Computed values

| Formula | Symmetry | Case | Method | Mean distance to the nearest neighbour [Å] | Mean distance from the Ti site to its 6 nearest neighbours [Å] |
|---|---|---|---|---|---|
| KLaTi2O6 | Amm2 | on the lattice of KLaHf2O6 | GGA-PBE | 2.044 | 2.090 |